r²SCAN predicts that rhombohedral Pt9Ag17Al in R3m, #160 has a heat of formation of -0.1 eV/atom.